* YAl3N4 in Cm, substitutional Au impurity at the Y site, an ordered alloy: DD-RSH-CAM distance from the Au atom to its nearest neighbour, N (charge +2) 2.02 Å, displacement of the Au atom from the lattice site (charge +2) 0.91 Å, distance from the Au atom to its nearest neighbour, N (charge 0) 2.11 Å, displacement of the Au atom from the lattice site (charge 0) 0.19 Å, distance from the Au atom to its nearest neighbour, N (charge -1) 2.10 Å, displacement of the Au atom from the lattice site (charge -1) 0.41 Å